Computed values

(100) surface of HfF₄, ligand transfer F* + Sn(CH3)4 → CH3* + SnF(CH3)3, which hands CH3 to a top Hf atom (originally bonded to 6 F), 1.52 nm² surface cell
functional: r2SCAN+rVV10
C-Hf distance at the transition state (a bond that the reaction forms): 2.27 Å
Sn-F distance at the transition state (a bond that the reaction forms): 2.65 Å
Sn-C distance at the transition state (a bond that the reaction breaks): 2.76 Å
F-Hf distance at the transition state (a bond that the reaction breaks): 1.98 Å
lower bound on the transition state's imaginary frequency: 65 cm-1